First-principles data

Compound  Space group  System  Functional  Result  measured
CdZnGeSe₄  No. 82  -4.5% biaxial strain parallel to (001), zero out-of-plane strain  HSE  mean distance to the nearest neighbour 2.395 Å; shortest distance from Ge to its first shell of neighbours 2.345 Å; longest distance from Ge to its first shell of neighbours 2.345 Å  -
wurtzite MgTe  No. 186  -  GGA-PBEsol  density 3.775 g/cm³; mean distance to the nearest neighbour 2.788 Å; lattice constant a 4.562 Å; lattice constant c 7.413 Å; mean distance from the Mg site to its 4 nearest neighbours 2.789 Å  density = 3.85 g/cm³ (wurtzite), a = 4.53, c = 7.35 Å (wurtzite)
Mg₂Pb₃Se₃S₂  No. 44  uniaxial [100] strain of -1.5%  GGA-PBEsol  mean electron effective mass 0.24 electron masses  -
MgGeO₃  No. 155  -  SevenNet-l3i5 (machine-learned potential)  shear modulus (Hill average) 91.31 GPa; Young's modulus (Hill average) 232.7 GPa; elastic constant C11 298.6 GPa; elastic constant C12 128.9 GPa; elastic constant C13 91.55 GPa; elastic constant C33 324.2 GPa  -